Calculated properties

At the r²SCAN+rVV10 level, a single Sb adatom on bare GaN(10-10) shows a nearest-neighbor N distance at the saddle point of the minimum-barrier hop of 2.39 Å, a height above the topmost atom of the clean surface at the saddle point of the lowest-barrier hop of 1.78 Å, a Bader charge at the transition state for the most favourable hop of 0.46 e and an abs(ms) of the adatom from Hirshfeld partitioning, saddle point of the lowest-barrier hop of 0.21 μ_B.